Calculated properties

- wolframite-type scandium tantalate (P2/c): PBEsol mean interatomic distance between scandium and its 8 nearest neighbouring atoms 2.381 Å
- Sc2TaNbO8 (C2): PBE mean interatomic distance between scandium and its 8 nearest neighbouring atoms 2.263 Å